Computed values

compound  case  theory  remark  shortest non-bonded adsorbate H to surface Ti distance [Å]  largest Δr(Ru–C) upon adsorption [Å]
tricarbonyl(1,3-cyclohexadiene)ruthenium adsorbed on TiN(111), with a full layer of O in the places of the next N  molecularly adsorbed at 1.08 per nm²  r2SCAN+rVV10  an idealized termination  3.18  0.013